Computed values

r2SCAN meta-GGA run on amorphous TiO2–TeO2 (73 mol% TiO2, 27 mol% TeO2) (remark: a learned potential made the glass) finished: εs = 25.3
r2SCAN meta-GGA run on amorphous Si0.94B0.06O0.08N1.26 (remark: a learned potential made the glass) finished: εs = 8.02
r2SCAN meta-GGA run on amorphous Hf0.62La0.38O0.72N0.72 (remark: a learned potential made the glass) finished: εs = 25.0
r2SCAN meta-GGA run on amorphous La62Ti26Sr12 oxide (remark: a learned potential made the glass) finished: εs = 22.7